First-principles data

With r2SCAN+rVV10, we obtain for a single Zn adatom at a B step (with a triangular microfacet) of Ti(0001) (remark: this method missed its lab check on barriers; the program warned about an electronic state) an Ea for step descent by hopping (initial state at the upper step edge) of 0.672 eV and an Ea for step descent by exchange (initial state at the upper step edge) of 0.269 eV.
Calculations on a germanium-vacancy complex in cubic carbon [Fd3̄m] (charge -1, spin 1/2, about C2h symmetry, nucleus: C with 4 C at 1.54 to 1.56 Å, 2.46 Å from the atom with the most spin, mean of 4 alike) with HSE06 yield a ¹³C hyperfine A-tensor eigenvalue closest to zero of 6.89 MHz, a ¹³C hyperfine principal value A2 (intermediate in magnitude) of 6.99 MHz, a largest-magnitude principal value of the ¹³C hyperfine tensor of 12.0 MHz and a core-polarization contribution to the ¹³C isotropic hyperfine coupling constant of -1.65 MHz.
With DD-PBE0 on HSE06 geometries, we obtain for a defect pair of copper in an interstitial position and a calcium atom occupying an aluminum lattice site in α-alumina (charge state +1, total spin 1/2, approximate point group C1) a total spin population on the Al atoms of -0.01 electrons, a total spin population on the Ca atoms of 0.00 electrons, a total spin population on the Cu atoms of 0.73 electrons and a total spin population on the O atoms of 0.27 electrons.
With r2SCAN+rVV10, we obtain for the reaction Si-O + HBr → Si-Br + H-O of one molecule with one Si-O bond in fluorosilicate glass (SiOF) with 7 atomic percent fluorine (model composition Si₃₆F₈O₆₈) (after reaction at a typical 1.62 Å bond between the Si under attack (4 O neighbors) and the leaving O (2 Si neighbors, bond angle 150°)) (remark: the glass is a bond-switching model) a distance between the attacked Si and the leaving O of 3.21 Å, an internuclear distance r between the attacked silicon and the bromine of the attacking molecule of 2.20 Å, a Br–H distance (Br from the molecule, H the transferred atom) of 3.75 Å and a d(O_leaving–H_transferred) of 0.97 Å.
With r2SCAN, we obtain for interstitial V in TiSi2 [Cmcm] (remark: not checked against measurements) an E_sol(V) vs. bulk V of 2.65 eV.
With r2SCAN+rVV10 on rev-vdW-DF2 geometries, we obtain for an ordered monolayer of the amine C8H19N (R-NH2 → RNH2*, R = octyl) on clean Au(111) (4.58 × 10¹⁴ molecules/cm², 1 per cell) (remark: not checked against measurements; without the herringbone reconstruction) a SAM formation energy per molecule vs the unfunctionalized surface and gas-phase precursor (negative if exothermic) of -1.15 eV and a work function of the bare surface of 5.25 eV.
Calculations on an N atom (bonded to 2 C and Ta; N-C 1.40 to 1.46 Å, N-Ta 2.07 Å; one of 3 alike) of intact adsorbed Ta(NMe2)5 on Ir(111)-(2×2) with 0.25 ML of O in fcc sites (adsorbed at a surface density of 0.98 × 10¹⁴ per cm²) with RPBE ΔSCF on r2SCAN+rVV10 geometries (remark: not checked against measurements; at best metastable, as a reacted form is lower) yield a core-level N 1s binding-energy shift (relative to N bonded to 2 C and Ta in gaseous Ta(NMe2)5, a mean over 3 such atoms, after adding the adsorbate-free surface's work function) of 0.36 eV.
With RPBE//r2SCAN+rVV10, we obtain for the etch reaction CoO(s) + 2 CH3COOH(g) → Co(CH3COO)2(g) + H2O(g) of periodic bulk crystal of CoO [Fm-3m] (remark: only r2SCAN+rVV10 has a lab check's verdict; another spin state is close in energy) an energy change of the overall reaction per etched atom of 0.13 eV.
Calculations on Sb on Ti's site in TiAl3 [I4/mmm] (rich limits set by the pure elements or spontaneous vacancies, ignoring other compounds) with PBEsol on r2SCAN geometries (remark: not checked against measurements) yield a solution energy of Sb under Ti-rich conditions, relative to bulk Sb of 3.32 eV and a solution energy of Sb under Al-rich conditions, relative to bulk Sb of 1.70 eV.
With HSE06 on r2SCAN geometries, we obtain for an O atom (bonded to 4 In; to 3 In without the defect; 3.30 Å from the defect) at an O vacancy (charge +2; the missing O was bonded to 2 In and 1 Ga; nearest metals Ga at 2.0 Å, In at 2.5 Å, In at 3.0 Å, In at 3.2 Å and Ga at 3.4 Å) in amorphous In-Ga-O with In:Ga = 3:1 (remark: such values missed their lab check; a learned potential made the glass; includes a lasting rearrangement of the glass) a ¹⁷O quadrupole coupling constant (C_Q) of 3.16 MHz.
With PBEsol, we obtain for the band of the bend of CH bonded to two C and Ru (mixed with the bend of NH bonded to C and Ru; C-C stretch of CH bonded to two C and Ru; the 4th highest in wavenumber of 7 such; 3 modes per cell) at the reacting site after the step aniline → NHPh* + H* (aniline dissociates at a bond to H) on clean Ru(0001) (1.0 nm² per periodic cell) (remark: not checked against measurements; the product may have lower forms) an infrared band strength per cell for out-of-plane polarisation of 0.6 km/mol.
With HSE06, we obtain for a defect pair of a scandium atom occupying a gallium lattice site and an iron atom occupying a gallium lattice site in wurtzite gallium nitride (charge +1, spin 2, about C1 symmetry, nucleus: Ga with 4 N at 1.92 to 1.98 Å, 3.23 Å from the atom with the most spin) (remark: the isotropic part lacks core polarization) a ⁶⁹Ga isotropic hyperfine coupling of 15.1 MHz and a ⁶⁹Ga anisotropic hyperfine parameter b (A∥ = a + 2b) of 1.82 MHz.
With G0W0@ωB97X-D3(BJ)//ωB97X-D3(BJ), we obtain for gaseous AsH2(OMe) (name: methoxyarsine) an EB of occupied level 1 (numbered from the HOMO, degenerate levels grouped) of 10.4 eV, an EB of occupied level 2 (numbered from the HOMO, degenerate levels grouped) of 10.7 eV, an EB of occupied level 3 (numbered from the HOMO, degenerate levels grouped) of 11.8 eV, an EB of occupied level 4 (numbered from the HOMO, degenerate levels grouped) of 13.2 eV, an EB of occupied level 5 (numbered from the HOMO, degenerate levels grouped) of 15.5 eV and an EB of occupied level 6 (numbered from the HOMO, degenerate levels grouped) of 15.7 eV.
With r2SCAN on r2SCAN+rVV10 geometries, we obtain for an O atom (in C9H24N3O3Zr; bonded to H and O) of the adsorbed product of the step O-Zr(NEtMe)3* + O3 → O-Zr(NEtMe)2(NMeCHMe-OOOH)* (earlier: Zr(NEtMe)4 binds at O-H and loses NEtMe as HNEtMe) on OH-terminated α-cristobalite SiO₂(101) bearing 4.9 single Si–OH groups per square nanometer (adsorbed at a surface density of 0.61 × 10¹⁴ per cm²) (remark: the product may have lower forms; less sure, as electrons probably drifted into a level that the hole pulls down) a final-state Bader charge of O, including the core-hole charge of -0.45 e and a change in adsorbate Bader electron population from the ground state to the core-hole state (overestimates electron transfer) of 0.09.
Calculations on an O vacancy with added NH near the interface of HfO2/SiO2 on Si(001) (model 2) (0.0 Å into the Si from interface 1, the upper (001) face of Si against SiO2) with HSE06 (remark: one site in one model; the passivant doesn't stay bonded at the defect) yield a total spin magnetic moment (q = +1) of 1 Bohr magnetons and a largest atomic Hirshfeld spin population, on N, charge state +1 of 0.15 Bohr magnetons.
With LAK on r2SCAN geometries, we obtain for an O atom (bonded to 1 Ga and 3 Zn; 3.21 Å from the defect) at an O vacancy with one H 2.6 Å away (charge -1; as H on metal; the missing O was bonded to 1 Ga and 2 Zn; the metals nearest to the vacant site are Zn at 1.4 Å, Zn at 1.5 Å, Zn at 1.8 Å, Ga at 2.5 Å and Zn at 2.9 Å) in amorphous Ga-Zn-O with Ga:Zn = 1:5 (remark: such values missed their lab check; a learned potential made the glass; it may ionize in a larger cell; metals trap two of the electrons, and in HSE06 such forms are almost never as stable as charge +1) a ¹⁷O quadrupole coupling constant (C_Q) of -3.96 MHz.
Calculations on Mo(CH3C(CH2)(CH3)N)((CH3)3CN) adsorbed on Mo/Si-terminated tetragonal MoSi2(110) with r2SCAN+rVV10//rev-vdW-DF2 (remark: the same calculation in rev-vdW-DF2 missed its lab check) yield a formation energy ΔEf with respect to solid molybdenum and gaseous CH₄, NH₃ and H₂ of 5.47 eV.
With r2SCAN, we obtain for an In atom (bonded to 6 O; 2.80 Å from the defect) at an O vacancy with one H 3.1 Å away (charge -1; as H on metal; the missing O was bonded to 4 In; the metals nearest to the vacant site are In at 1.7 Å, In at 1.9 Å, In at 2.2 Å, In at 3.1 Å and In at 3.7 Å) in amorphous In-Ga-Zn-O (In:Ga:Zn = 10:1:1) (remark: such values missed their lab check, which had only other elements; a learned potential made the glass; it may ionize in a larger cell; metals trap two of the electrons, and in HSE06 such forms are almost never as stable as charge +1) a C_Q(¹¹⁵In) of 325 MHz and an asymmetry ηQ of the quadrupole coupling tensor of 0.50.
Calculations on TS3 of aqueous Si-O bond cleavage in Si(OH)₃-OSi(OH)₂F (a SiO₂ cluster model) by HF with H₃O⁺ (3 further explicit waters, etchant at 1 mol/L, its parts already together, associative path; at this point: Si-O breaks and H transfer) with B3LYP-D4/C-PCM yield an internuclear distance of the scissile Si–O bond to the leaving group of 1.982 Å and a modulus of the imaginary frequency ωi of 320 cm⁻¹.
With HSE06, we obtain for a defect pair of an oxygen self-interstitial and hydrogen in an interstitial position in monoclinic gallium oxide (overall spin moment 0 μB when the defect charge is +1, 1 μB when it is 0) (remark: one charge is never the lowest (negative U)) a mass-weighted atomic displacement between the relaxed +1 and 0 charge states of 5.15 amu^½ Å and a maximum atomic displacement between charge states +1 and 0 of 0.69 Å.
Calculations on an O atom (bonded to 1 Ga and 2 Zn; 3.45 Å from the defect) at an O vacancy with one H 2.1 Å away (charge +1; as H on metal; the missing O was bonded to 3 Ga; the metals nearest to the vacant site are Ga at 1.9 Å, Ga at 2.2 Å, Ga at 2.4 Å, Zn at 2.6 Å and Zn at 2.7 Å) in amorphous Ga-Zn-O with Ga:Zn = 1:2 with r2SCAN (remark: not checked against measurements; a learned potential made the glass; without the cell's charged background, about 0.2 eV higher per unit of positive charge; with the core hole its sign may differ) yield an initial-state oxygen 1s core-electron binding energy minus its mean value in the film without defects of -0.31 eV and an O 1s BE shift (initial state only, same atom, defective minus pristine) of -0.30 eV.
Calculations on Cl on O's site next to interstitial H in monoclinic ZrO2 [P21/c] (charge -1, spin 1/2, on the O site with 3 Zr at a mean 2.09 Å, about C1 symmetry, nucleus: Zr with 6 O at 2.04 to 2.38 Å, 1 H at 2.11 Å and 1 Cl at 2.73 Å, 3.56 Å from the atom with the most spin) with PBEsol on HSE06 geometries (remark: hardly checked against measurements for such a metal; much of the isotropic part may be the PAW potential's error; the isotropic part is numerically unsure by about 3 MHz; the orbital term is left out, and may be large; the isotropic part lacks core polarization) yield an isotropic component of the ⁹¹Zr hyperfine tensor of 4.49 MHz.
With r2SCAN+rVV10, we obtain for an O atom (bonded to C, and to Hf of the surface; accepting an H bond from O) of intact adsorbed hexafluoroacetylacetone (enol) on HfO₂(001) (monoclinic, hydroxylated, bridging OH at 7.6 nm⁻²) (adsorbed at a surface density of 0.95 × 10¹⁴ per cm²) (remark: at best metastable, as a reacted form is lower) an O–C bond length of 1.31 Å, a d(O–Hf_surf) of 2.18 Å, an accepted H-bond length (H···acceptor, O donor) of 2.14 Å and a vertical position with respect to the top non-H surface atom prior to adsorption of 1.0 Å.
With HSE06, we obtain for a Si dangling bond bonded to two Si atoms and one Ge atom near the SiO₂/strained Si₀.₇₅Ge₀.₂₅(110) interface, Si₀.₇₅Ge₀.₂₅ at the in-plane lattice constant of Si (0.8 Å into the Si0.75Ge0.25 from interface 2, total charge +1, reaction: Si-H → bare Si + H in a nearby bond) (remark: one path at one site in one model; an end point may not be fully relaxed; the products have a lower arrangement; this method missed its lab check) a relative energy of the final state, referenced to the neutral passivated site and a Si₀.₇₅Ge₀.₂₅ VBM hole of 1.85 eV.
Calculations on the aqueous conversion of [Bi(C2H8N2)2(H2O)4]³⁺ (distorted dodecahedral, singlet, ligand bound by 4 amine N) to [Bi(C2H8N2)(C2H9N2)(OH)(H2O)2]³⁺ (pentagonal pyramidal, singlet, ligand bound by 3 amine N, protonated at amine N) (balanced by liquid water; ligand, in any protonation state: ethylenediamine) with LC-ωPBE-D3(BJ)/SMD//B3LYP-D4 with no outer waters (remark: not checked against measurements) yield a ΔG⦵ at 25 °C of -10.4 kJ/mol.
Calculations on gaseous Co(SiH3)(CO)3 (name: tricarbonyl(silyl)cobalt) with binary-encounter-Bethe (BEB) theory on G0W0 levels//ωB97X-D3(BJ) (remark: not checked against measurements) yield a peak total electron-impact ionisation cross-section of 17.0 Å² and an electron energy E_max at peak ionization cross section of 92 eV.
Calculations on cleavage along a (100) plane doped with In at Cu sites in cubic copper [Fm3̄m] (3.92 In atoms/nm² (1 per 4 primitive surface cells), charge-neutral supercell, cleaved between atomic layers 1.79 Å apart) with r2SCAN (remark: not checked against measurements) yield a rigid ΔW_sep per In atom (doped minus pure crystal) of -0.89 eV, an ideal cleavage strength (rigid separation) of 20.0 GPa and a relative change in peak traction with respect to the pure crystal of -15.0 %.
Calculations on the transition state of the gas-phase silylation Ir(acac)(CO)2 + Si2Cl6 → Ir(SiCl3)(CO)2 + SiCl3OC(CH3)(CHC(CH3)(O)) (singlet path; acac: acetylacetonate) with ωB97X-D3(BJ) yield a modulus of the imaginary frequency ω‡ of 90 cm⁻¹, a r(Ir–Cl) for the extra bond linking the two reactants of 2.37 Å, an Ir-Cl Mayer bond order (extra bond between the reactants) of 0.55 and a sum of Hirshfeld atomic charges Σq over the fragment from reactant 1 of 0.25 e.
Calculations on a shorted metal-ferroelectric-metal structure of Pca2_1 Hf₀.₅Zr₀.₅O₂(001) with Ti-terminated TiN(111) as top and bottom electrodes (8 cation planes thick, ordered alloy, rock-salt TiN strained to fit the film, abrupt single-domain model, polarization counted from cubic fluorite, with 1/2 O added and 1/2 H added for each outermost cation at its top interface, polarized away from the top interface) with r2SCAN+rVV10 (remark: not checked against measurements; the film became distorted at an interface) yield a normalized out-of-plane polarization P/P_bulk in the middle of the film of 95 %.
With r2SCAN, we obtain for an O atom (bonded to 2 In, 1 Ga and 1 Zn; 3.02 Å from the defect) at interstitial H (charge -1; as H on metal; nearest metals In at 1.9 Å, In at 2.2 Å, In at 2.7 Å, In at 2.8 Å and Ga at 2.9 Å) in amorphous In-Ga-Zn oxide (In:Ga:Zn = 3:2:1) (remark: such values missed their lab check; a learned potential made the glass; usually not the lowest form at this charge) a ¹⁷O quadrupole coupling constant (C_Q) of 3.77 MHz and an asymmetry ηQ of the quadrupole coupling tensor of 0.34.
Calculations on a Cl atom (bonded to 3 Mo of the surface) of reacted SiH3Cl (split into SiH2 (on Mo), H (on Mo) and Cl (on Mo)) on clean Mo(110) (adsorbed at a surface density of 0.89 × 10¹⁴ per cm²) with r2SCAN ΔSCF on r2SCAN+rVV10 geometries (remark: not checked against measurements; other products may be lower) yield a Cl 2p3/2 binding energy shift relative to Cl bonded to Si in gas-phase SiH₃Cl (work function of the adsorbate-free surface added) of -2.26 eV, a Cl 2p3/2 BE shift, initial-state part (adsorbate-free surface WF added, reference: Cl bonded to Si in gas-phase SiH₃Cl) of 1.25 eV and an electronic relaxation part of the work-function-corrected chlorine 2p3/2 XPS shift vs. Cl attached to Si in SiH₃Cl vapour (Φ of the adsorbate-free surface added) of -3.51 eV.
Calculations on an O atom (bonded to 4 Zn; 3.41 Å from the defect) at an O vacancy (charge 0; the missing O was bonded to 1 In and 2 Zn; nearest metals Zn at 1.6 Å, Zn at 1.7 Å, In at 1.8 Å, Zn at 2.8 Å and In at 3.0 Å) in amorphous In-Ga-Zn-O (In:Ga:Zn = 1:1:4) with r2SCAN (remark: not checked against measurements; a learned potential made the glass; with the core hole its sign may differ) yield an initial-state oxygen 1s core-electron binding energy minus its mean value in the film without defects of -0.53 eV and an O 1s BE shift (initial state only, same atom, defective minus pristine) of -0.17 eV.